First-principles data

Fe2SiP [Pmc21, orthorhombic], AFM stacking of FM (001) layers by DFT (PBE) → net moment 0.00 μB per atom